Calculated properties

PtRh2Ni3Al6 in Pmm2 by SevenNet-0 (machine-learned potential) (remark: doubtful: it relaxed to a cell whose proportions differ from the given one's by over 8%) -> incompressibility 162 GPa
Nb in Im-3m by PW91 -> incompressibility 171 GPa [experimental value: bulk modulus 171 GPa (isothermal, K' fixed at ultrasonic value, high-pressure X-ray diffraction)]
InAlAsSb in Pmm2 by MACE-MPA-0 (machine-learned potential) -> incompressibility 52 GPa
MnSiO4 in Cmmm, no. 65 by PET-OMat-S (machine-learned potential) (remark: not the ground state) -> incompressibility 237 GPa